DFT results

At the rev-vdW-DF2//r²SCAN+rVV10 level, the removal of one surface atom as NF3(g) on F-adsorbed ZrN(100) (θ = 9.5 F/nm², initially adsorbate-free surface) (0.84 nm² cell) (remark: not checked against measurements; a rebuilt layer, which a real surface needn't reach; an upper bound) shows a removal energy of the most easily removed site found, with surface species providing any ligands of 15.32 eV.
According to r²SCAN+rVV10, the removal of one surface atom as SiI(g) on initially bare Si(100), with buckled dimers (p(2×2)), after adsorbing 3.4 I per nm² (1.18 nm² cell) (remark: not checked against measurements; an upper bound) has a removal energy of the most easily removed site found, with surface species providing any ligands of 5.95 eV.
According to RPBE//r²SCAN+rVV10, the removal of one surface atom as H2O(g) on α-quartz SiO2(10-10) with 7.6 vicinal silanols per nm², after adsorbing 4.6 HCl per nm² (1.31 nm² cell) (remark: not checked against measurements; an upper bound) has a removal energy of the most easily removed site found, with surface species providing any ligands of 0.75 eV.
At the r²SCAN+rVV10 level, the removal of one surface atom as NH3(g) on 0.8 nm⁻² HCl adsorbed on β-Si3N4(10-10) with 4.5 nm⁻² NH2 and 4.5 nm⁻² NH (1.32 nm² cell) (remark: not checked against measurements; an upper bound) shows a removal energy of the most easily removed site found, with surface species providing any ligands of 1.42 eV.